Crystal	Space group	System	Theory	Remark	Surface energy [J/m2]
W3Mo2	C2/m	(0 0 1) surface plane, 10.0 Å film	PW91	doubtful: it includes the strain energy of another functional's geometry	3.2